Within HISS, the (11$\bar{2}$0) ordered In$_{0.75}$Ga$_{0.25}$Te surface (R$\bar{3}$m) (6.4 Å thick film) is found to have an electronic DOS in a window of about ±0.2 eV centered on the Fermi energy of 0.126 states/eV per atom.
Within r2SCAN meta-GGA, MoNb$_{8}$ (I4/mmm) is found to have an electronic DOS in a window of about ±0.2 eV centered on the Fermi energy of 1.295 states/eV per atom.
MnTi$_{2}$Te$_{6}$ (C2/m) was studied in r2SCAN+rVV10, where its electronic DOS in a window of about ±0.2 eV centered on the Fermi energy equals 0.396 states/eV per atom, its spin polarization near E$_{F}$ equals 51.35 % and its maximum site-projected spin moment equals 3.714 Bohr magnetons.
the (100) Co$_{3}$FeSc$_{4}$ surface (I4/mmm) (8.7 Å thick film) was studied in HISS, where its electronic DOS in a window of about ±0.2 eV centered on the Fermi energy equals 0.242 states/eV per atom and its maximum site-projected spin moment equals 2.724 Bohr magnetons.